Task: estimate the r2SCAN result for AgVTeO<sub>6</sub> in P-31c.
Answer: pressure derivative of the band gap -47.2 meV/GPa, calculated ∂E<sub>g</sub>/∂(ln V) 3.09 eV, calculated volume deformation potential of the minimum direct band gap 2.37 eV and bulk modulus of elasticity 65.5 GPa

Task: estimate the r²SCAN+rVV10 result for La<sub>4</sub>N<sub>2</sub>TeSe<sub>2</sub> in C2/m.
Answer: pressure derivative of the band gap -46.5 meV/GPa, calculated ∂E<sub>g</sub>/∂(ln V) 1.76 eV, calculated volume deformation potential of the minimum direct band gap 3.05 eV and bulk modulus of elasticity 37.8 GPa

Q: What does r2SCAN give for La<sub>3</sub>Ti<sub>2</sub>TaO<sub>11</sub> in Pmc2<sub>1</sub>?
A: The pressure derivative of the band gap is -14.5 meV/GPa, the calculated ∂E<sub>g</sub>/∂(ln V) is 1.91 eV, the calculated volume deformation potential of the minimum direct band gap is 4.26 eV and the bulk modulus of elasticity is 132 GPa.

Task: estimate the r²SCAN+U result for Ca3ZnCoO6 in C2/c.
Answer: pressure derivative of the band gap -16.2 meV/GPa, calculated ∂E<sub>g</sub>/∂(ln V) 2.24 eV, calculated volume deformation potential of the minimum direct band gap 2.16 eV, slope of ln(magnetic moment) vs. ln(volume) 0.95 and bulk modulus of elasticity 138 GPa